DFT results

Calculations on GdCuAl4Ge2 (C2/m) with DFT-HSE06 yield a calculated band gap of 0.00 eV.
With HISS, we obtain for an YScAuAg(110) slab (F-43m) (slab thickness = 9.8 Å) a calculated band gap of 0.00 eV.